Calculated properties

amorphous Co59B26Fe15 | r2SCAN (remark: a learned potential made the glass) | dens. 8.006 g/cm³ | average coordination number 12.1 | avg. bond length 2.386 Å | E_form -0.0142 eV/atom
amorphous Al62Ba20Si18 oxynitride with 34% N | r2SCAN+rVV10 (remark: a learned potential made the glass) | dens. 3.742 g/cm³ | elastic modulus 119 GPa | average cation coordination 4.79 | avg. bond length 2.129 Å | E_form -2.51 eV/atom
amorphous Al55Hf45 oxynitride with 42% N | r2SCAN+rVV10 (remark: a learned potential made the glass) | dens. 6.732 g/cm³ | elastic modulus 167 GPa | average cation coordination 5.00 | avg. bond length 2.003 Å | E_form -2.58 eV/atom
Si0.21Sb0.39Te0.4 glass | r2SCAN+rVV10 (remark: a learned potential made the glass) | dens. 5.212 g/cm³ | elastic modulus 24.1 GPa | average coordination number 2.86 | avg. bond length 2.716 Å | E_form 0.0579 eV/atom
amorphous Si81Y14Al5 oxynitride with 19% N | r2SCAN+rVV10 (remark: a learned potential made the glass) | dens. 2.960 g/cm³ | elastic modulus 101 GPa | average cation coordination 4.26 | avg. bond length 1.797 Å | E_form -2.68 eV/atom
Ti0.85Ta0.15O2.08 glass | r2SCAN+rVV10 (remark: a learned potential made the glass) | dens. 4.753 g/cm³ | elastic modulus 115 GPa | average cation coordination 5.69 | avg. bond length 1.945 Å | E_form -3.25 eV/atom
aluminum lanthanum oxynitride glass (La/(Al+La) = 0.27, N/(N+O) = 0.47) | r2SCAN+rVV10 (remark: a learned potential made the glass) | dens. 4.279 g/cm³ | elastic modulus 132 GPa | average cation coordination 4.74 | avg. bond length 2.106 Å | E_form -2.39 eV/atom
La0.55Hf0.28Ti0.17O1.725 glass | r2SCAN+rVV10 (remark: a learned potential made the glass) | dens. 6.706 g/cm³ | elastic modulus 94.4 GPa | average cation coordination 6.45 | avg. bond length 2.310 Å | E_form -3.70 eV/atom
Sn0.52In0.2W0.18Zn0.1O1.98 glass | r2SCAN+rVV10 (remark: a learned potential made the glass) | dens. 6.552 g/cm³ | elastic modulus 91.3 GPa | average cation coordination 5.54 | avg. bond length 2.040 Å | E_form -1.84 eV/atom
Ta0.71Zn0.29O2.065 glass | r2SCAN+rVV10 (remark: a learned potential made the glass) | dens. 7.443 g/cm³ | elastic modulus 103 GPa | average cation coordination 5.32 | avg. bond length 1.973 Å | E_form -2.76 eV/atom
Al0.67B0.2Si0.13O1.565 glass | r2SCAN+rVV10 (remark: a learned potential made the glass) | dens. 2.835 g/cm³ | elastic modulus 119 GPa | average cation coordination 4.21 | avg. bond length 1.723 Å | E_form -3.02 eV/atom
Ta0.64La0.31Hf0.05O2.165 glass | r2SCAN+rVV10 (remark: a learned potential made the glass) | dens. 7.509 g/cm³ | elastic modulus 87.8 GPa | average cation coordination 6.38 | avg. bond length 2.185 Å | E_form -3.33 eV/atom
Ge0.24Si0.13S0.63 glass | a learned potential | dens. 2.416 g/cm³ | number density 35.24 atoms/nm³ | average coordination number 2.699
Ge0.44Se0.56 glass | r2SCAN+rVV10 (remark: a learned potential made the glass) | dens. 4.621 g/cm³ | elastic modulus 23.4 GPa | average coordination number 2.87 | avg. bond length 2.464 Å | E_form -0.156 eV/atom
Sn0.57In0.2Ga0.14Al0.09O1.785 glass | r2SCAN+rVV10 (remark: a learned potential made the glass) | dens. 6.297 g/cm³ | elastic modulus 126 GPa | average cation coordination 5.60 | avg. bond length 2.049 Å | E_form -1.90 eV/atom
Zr0.35Mg0.26La0.24Hf0.15O1.62 glass | r2SCAN+rVV10 (remark: a learned potential made the glass) | dens. 5.882 g/cm³ | elastic modulus 115 GPa | average cation coordination 6.03 | avg. bond length 2.198 Å | E_form -3.54 eV/atom
amorphous Hf65Ti35 oxide | r2SCAN+rVV10 (remark: a learned potential made the glass) | dens. 7.754 g/cm³ | elastic modulus 147 GPa | average cation coordination 6.27 | avg. bond length 2.058 Å | E_form -3.58 eV/atom
Ta0.54Si0.24Zr0.12Hf0.1O2.27 glass | r2SCAN+rVV10 (remark: a learned potential made the glass) | dens. 6.225 g/cm³ | elastic modulus 94.5 GPa | average cation coordination 5.27 | avg. bond length 1.929 Å | E_form -3.13 eV/atom
amorphous Hf60La27Si13 oxide | r2SCAN+rVV10 (remark: a learned potential made the glass) | dens. 7.552 g/cm³ | elastic modulus 109 GPa | average cation coordination 6.17 | avg. bond length 2.189 Å | E_form -3.65 eV/atom
Ge0.25As0.4Se0.35 glass | r2SCAN+rVV10 (remark: a learned potential made the glass) | dens. 4.625 g/cm³ | elastic modulus 25.5 GPa | average coordination number 2.89 | avg. bond length 2.446 Å | E_form -0.0404 eV/atom
lanthanum silicon oxynitride glass (Si/(La+Si) = 0.31, N/(N+O) = 0.15) | r2SCAN+rVV10 (remark: a learned potential made the glass) | dens. 5.410 g/cm³ | elastic modulus 83.0 GPa | average cation coordination 5.93 | avg. bond length 2.331 Å | E_form -3.23 eV/atom
Ta0.72Hf0.18Al0.1O2.31 glass | r2SCAN+rVV10 (remark: a learned potential made the glass) | dens. 7.480 g/cm³ | elastic modulus 99.6 GPa | average cation coordination 5.62 | avg. bond length 1.973 Å | E_form -3.14 eV/atom
HfZrOx glass (Hf:Zr = 88:12) | r2SCAN+rVV10 (remark: a learned potential made the glass) | dens. 9.065 g/cm³ | elastic modulus 151 GPa | average cation coordination 6.45 | avg. bond length 2.112 Å | E_form -3.72 eV/atom
Ge0.05Si0.35Se0.6 glass | r2SCAN+rVV10 (remark: a learned potential made the glass) | dens. 3.319 g/cm³ | elastic modulus 16.9 GPa | average coordination number 2.77 | avg. bond length 2.318 Å | E_form -0.326 eV/atom
amorphous Sb40Se35Te25 | r2SCAN+rVV10 (remark: a learned potential made the glass) | dens. 5.501 g/cm³ | elastic modulus 19.8 GPa | average coordination number 2.60 | avg. bond length 2.753 Å | E_form -0.111 eV/atom
Ge0.05As0.06Te0.1Se0.79 glass | r2SCAN+rVV10 (remark: a learned potential made the glass) | dens. 4.419 g/cm³ | elastic modulus 12.5 GPa | average coordination number 2.18 | avg. bond length 2.420 Å | E_form 0.0315 eV/atom
In0.8Hf0.2O1.6 glass | r2SCAN+rVV10 (remark: a learned potential made the glass) | dens. 7.371 g/cm³ | elastic modulus 116 GPa | average cation coordination 5.75 | avg. bond length 2.146 Å | E_form -2.21 eV/atom
glassy Co0.6Hf0.19Nb0.16Si0.05 | r2SCAN (remark: a learned potential made the glass) | dens. 10.29 g/cm³ | average coordination number 12.2 | avg. bond length 2.698 Å | E_form -0.0915 eV/atom
Si0.52B0.37Sr0.11O1.705 glass | r2SCAN+rVV10 (remark: a learned potential made the glass) | dens. 2.424 g/cm³ | elastic modulus 44.7 GPa | average cation coordination 3.96 | avg. bond length 1.741 Å | E_form -2.86 eV/atom
Si0.66Ca0.34O1.66 glass | r2SCAN+rVV10 (remark: a learned potential made the glass) | dens. 2.666 g/cm³ | elastic modulus 68.6 GPa | average cation coordination 4.63 | avg. bond length 1.950 Å | E_form -3.13 eV/atom
amorphous Co43Fe29Zr15Ta13 | r2SCAN (remark: a learned potential made the glass) | dens. 9.510 g/cm³ | average coordination number 12.5 | avg. bond length 2.700 Å | E_form 0.0183 eV/atom
Si0.6Al0.23Y0.17O1.8 glass | r2SCAN+rVV10 (remark: a learned potential made the glass) | dens. 2.951 g/cm³ | elastic modulus 77.2 GPa | average cation coordination 4.42 | avg. bond length 1.823 Å | E_form -3.15 eV/atom